Calculated properties

Within HSE, Pb2CdSn3S6 (C2/m) (-2% uniaxial strain along [100]) is found to have a theoretical electronic band gap of 0.5 eV.
Within r²SCAN50, Ti3ZnLi2O8 (P213) (biaxially strained by -1.6% in the (001) plane) is found to have a theoretical electronic band gap of 8.4 eV.
Co2P (Fm-3m) was studied in GGA-PBEsol, where its theoretical electronic band gap equals 0.0 eV.
C2H4Sb4 (P21/c) was studied in HSEsol, where its theoretical electronic band gap equals 0.0 eV.
Within r²SCAN+D3(BJ), SiH8 (I-4m2) (at 1 GPa) is found to have a theoretical electronic band gap of 7.4 eV.
Y8ON (C2) was studied in revTPSS, where its theoretical electronic band gap equals 0.0 eV.
Fe5Ni6Al (Immm) (+1.5% uniaxial strain along [001], other dimensions held) was studied in HSE, where its theoretical electronic band gap equals 0.0 eV.
CrB3 (R-3m) (lattice fixed to that of WB3) was studied in HSE, where its theoretical electronic band gap equals 0.0 eV.
Within r²SCAN+rVV10, Al2AuAgO4 (C2) is found to have a theoretical electronic band gap of 1.8 eV.
Within GGA-PBEsol, Li7Rh (Fm-3m) is found to have a theoretical electronic band gap of 0.0 eV.
In2NaAgTe4 (I-4) (lattice fixed to that of AgCuIn2Te4) was studied in r²SCAN0, where its theoretical electronic band gap equals 2.7 eV.
Pd6Ta7 (R-3m) (lattice fixed to that of Ta7Ag6) was studied in GGA-PBEsol, where its theoretical electronic band gap equals 0.0 eV.